Calculated properties

| compound | symmetry | case | functional | remark | result |
|---|---|---|---|---|---|
| gaseous Al(CH3CH2CH2CH2)(CH3)2 | - | 10 Pa diluted in 100 Pa N₂ | unimolecular rate theory on r2SCAN-D4//PBE0-D3(BJ) | the same calculation in ωB97M-V missed its lab check on main-group rates | log10 of the total unimolecular decomposition rate constant in s⁻¹ at 100 °C, one-step channels -1.6; log10 of the total unimolecular decomposition rate constant in s⁻¹ at 200 °C, one-step channels 1.5; log10 of the total unimolecular decomposition rate constant in s⁻¹ at 300 °C, one-step channels 3.6; log10 of the total unimolecular decomposition rate constant in s⁻¹ at 400 °C, one-step channels 5.0; temperature for a total one-step unimolecular decomposition rate of 0.01 s⁻¹ 90 °C |
| pair of neutral Ti and Ge atoms in vacuum | - | lowest-lying state found, central collision (b = 0), energy in the centre-of-mass frame | scalar-relativistic Hartree-Fock | not checked against measurements | closest-approach distance at 1000 eV 0.531 angstrom; closest-approach distance at 3000 eV 0.3694 angstrom |
| one Mo atom on a free-standing 1H-TaS₂ monolayer with a top-bottom S vacancy pair at the closest possible separation | - | - | r2SCAN+rVV10 on rev-vdW-DF2 geometries | this method missed its lab check; noisy, as this method makes the sheet falsely magnetic | binding energy at the most stable site, relative to the free atom (positive = bound) 4.92 eV; E_TS (through-sheet penetration, free atom = 0) -2.36 eV; ΔE at the most stable site, relative to an adatom on the defect-free sheet -1.10 eV; transition-state energy for passing through the sheet, relative to an adatom on the pristine sheet 1.45 eV |
| IrSi (iridium monosilicide) | Pnma | point defect Nᵢ, energetically preferred site, N with 1 Si and 3 Ir neighbors, referenced to N₂ gas | DFT (r2SCAN) | not checked against measurements | solution energy E_sol excluding zero-point energy 1.76 eV; solution energy E_sol including zero-point energy 1.80 eV |